low-density amorphous InGaZnO₄ (5.53 g/cm³), O atom (of a hydroxyl; neighbours Zn at 1.97 Å (which has 4 O), Ga at 2.21 Å (5 O), In at 2.25 Å (6 O); H at 0.968 Å; 0.97 Å from the defect) at interstitial H (charge +1; as a hydroxyl; nearest metals Zn at 2.5 Å, Ga at 2.7 Å, In at 2.8 Å, Zn at 2.9 Å and Zn at 3.0 Å); r2SCAN (remark: such values missed their lab check; a learned potential made the glass); quadrupole coupling C_Q of ¹⁷O: -6.70 MHz; field-gradient asymmetry η: 0.29
amorphous multicomponent oxide with In, Ga and Zn cations in a mole ratio of 1:3:2, O atom (bonded to 1 In and 2 Ga; 3.23 Å from the defect) at an O vacancy holding one H (charge -1; as H on metal; the missing O was bonded to 1 In and 2 Ga; nearest metals Ga at 1.5 Å, Ga at 1.7 Å, In at 2.7 Å, Zn at 3.1 Å and In at 3.5 Å); HSE06 on r²SCAN geometries (remark: such values missed their lab check; a learned potential made the glass; metals trap two of the electrons, and in HSE06 such forms are almost never as stable as charge +1); quadrupole coupling C_Q of ¹⁷O: 6.29 MHz
amorphous In-Ga-Zn oxide (In:Ga:Zn = 1:1:2), O atom (bonded to 4 Zn; 3.32 Å from the defect) at interstitial H (charge -1; as a hydroxyl; nearest metals Ga at 2.3 Å, Zn at 2.4 Å, Zn at 2.5 Å, Zn at 2.5 Å and In at 3.1 Å); LAK on r²SCAN geometries (remark: such values missed their lab check; a learned potential made the glass; it may ionize in a larger cell; metals trap two of the electrons, and in HSE06 such forms are almost never as stable as charge +1; the sign means little, as η is near 1); quadrupole coupling C_Q of ¹⁷O: 2.14 MHz
amorphous multicomponent oxide with In, Ga and Zn cations in a mole ratio of 2:1:3, O atom (bonded to 2 In and 2 Zn at 1.94 to 2.25 Å), pristine, quenched model 1; r²SCAN with semicore states (remark: such values missed their lab check; a learned potential made the glass); quadrupole coupling C_Q of ¹⁷O: 2.65 MHz
amorphous multicomponent oxide with In, Ga and Zn cations in a mole ratio of 2:1:1, O atom (bonded to 3 In and 1 Ga at 2.02 to 2.31 Å), pristine, quenched model 1; r²SCAN with semicore states (remark: such values missed their lab check; a learned potential made the glass); quadrupole coupling C_Q of ¹⁷O: 2.76 MHz
amorphous multicomponent oxide with In, Ga and Zn cations in a mole ratio of 1:2:1, O atom (bonded to 1 In and 3 Zn; 3.37 Å from the defect) at an O vacancy (charge 0; the missing O was bonded to 1 In, 1 Ga and 1 Zn; nearest metals Ga at 1.6 Å, Zn at 1.8 Å, In at 2.0 Å, Zn at 3.4 Å and Ga at 3.5 Å); LAK on r²SCAN geometries (remark: such values missed their lab check; a learned potential made the glass); quadrupole coupling C_Q of ¹⁷O: -1.46 MHz
amorphous In-Zn oxide (In:Zn = 1:3), O atom (bonded to 2 In and 2 Zn; to 2 In and 1 Zn without the defect; 3.79 Å from the defect) at an O vacancy holding one H (charge -1; as H on metal; the missing O was bonded to 4 Zn; nearest metals Zn at 1.3 Å, Zn at 1.7 Å, Zn at 1.7 Å, Zn at 2.8 Å and In at 3.3 Å); HSE06 on r²SCAN geometries (remark: such values missed their lab check; a learned potential made the glass; it may ionize in a larger cell; metals trap two of the electrons, and in HSE06 such forms are almost never as stable as charge +1; includes a lasting rearrangement of the glass); quadrupole coupling C_Q of ¹⁷O: 3.76 MHz
amorphous multicomponent oxide with In, Ga and Zn cations in a mole ratio of 4:2:3, O atom (bonded to 3 In and 1 Zn; 3.24 Å from the defect) at interstitial H (charge -1; as H on metal; nearest metals In at 1.9 Å, In at 1.9 Å, Ga at 2.8 Å, Ga at 2.9 Å and In at 3.2 Å); HSE06 on r²SCAN geometries (remark: such values missed their lab check; a learned potential made the glass; usually not the lowest form at this charge); quadrupole coupling C_Q of ¹⁷O: 4.50 MHz